Simulation summary

Task: estimate the SevenNet-0 (machine-learned potential) result for HfTi2SnC4 (P3m1).
Answer: lowest optical phonon frequency at Γ (imaginary shown as negative) 66.61 cm⁻¹

Q: What does PET-OMAD-S (machine-learned potential) give for Pt₂W (Immm) (-2.25% strain along [100], no Poisson relaxation)?
A: The lowest optical phonon frequency at Γ (imaginary shown as negative) is 112.7 cm⁻¹.

Q: What does r²SCAN give for AuSrGe (P6̄m2)?
A: The lowest optical phonon frequency at Γ (imaginary shown as negative) is 91.12 cm⁻¹.

Task: estimate the GGA-PBEsol result for Zn₃S₂Se (Imm2).
Answer: lowest optical phonon frequency at Γ (imaginary shown as negative) 74.34 cm⁻¹, κl,avg (300 K) 20.25 W/m·K and average lattice thermal conductivity of the isotopically pure crystal at room temperature 21.51 W/m·K

Q: What does SevenNet-l3i5 (machine-learned potential) give for Ni₂Cr (P6₃/mmc)?
A: The lowest optical phonon frequency at Γ (imaginary shown as negative) is 64.29 cm⁻¹.

Task: estimate the GGA-PBEsol result for alpha-Ga₂O₃ (+3% (101̄0) biaxial strain).
Answer: lowest optical phonon frequency at Γ (imaginary shown as negative) 132.7 cm⁻¹, κl,avg (300 K) 8.413 W/m·K, phonon thermal conductivity perpendicular to the c-axis at room temperature 7.951 W/m·K, κL along the c axis at room temperature 9.338 W/m·K and average lattice thermal conductivity of the isotopically pure crystal at room temperature 8.451 W/m·K
As measured, unstrained Ga2O3 (β, C2/m) has a thermal conductivity of 21 W/(m K) and a thermal conductivity of 0.2 W/(cm K), or 20 W/(m K).

Task: estimate the GGA-PBEsol result for Al₅As₄Sb (I4̄) ([001] axis strained uniaxially by -0.8%).
Answer: lowest optical phonon frequency at Γ (imaginary shown as negative) 94.04 cm⁻¹, κl,avg (300 K) 35.99 W/m·K, phonon thermal conductivity perpendicular to the c-axis at room temperature 36.66 W/m·K, κL along the c axis at room temperature 34.67 W/m·K and average lattice thermal conductivity of the isotopically pure crystal at room temperature 36.31 W/m·K

Task: estimate the r²SCAN result for NiCrLa₂O₆ (R3̄) (remark: doubtful: the run may have ended in a false, metastable or unconverged electronic or spin state).
Answer: lowest optical phonon frequency at Γ (imaginary shown as negative) -691.2 cm⁻¹

Task: estimate the r2SCAN+D3(BJ) result for Mo₂Zr₂CN (P2/m).
Answer: lowest optical phonon frequency at Γ (imaginary shown as negative) 115.5 cm⁻¹

Task: estimate the HSE result for ZnMgLi₂ (Fm3̄m).
Answer: lowest optical phonon frequency at Γ (imaginary shown as negative) 134.1 cm⁻¹

Task: estimate the GGA-PBEsol result for OsSi₄P₄ (P1) ([010] axis strained uniaxially by -3%).
Answer: lowest optical phonon frequency at Γ (imaginary shown as negative) 180.0 cm⁻¹, direction-averaged optical dielectric constant 15.32 and direction-averaged n(0) 3.914

Q: What does r2SCAN+D4 give for Ba2ZnH6 (P-3m1) (-1.2% biaxial strain in the (0001) plane)?
A: The lowest optical phonon frequency at Γ (imaginary shown as negative) is 100.2 cm⁻¹, the direction-averaged optical dielectric constant is 5.359, the direction-averaged n(0) is 2.315 and the birefringence Δn (ne − no) is -0.072.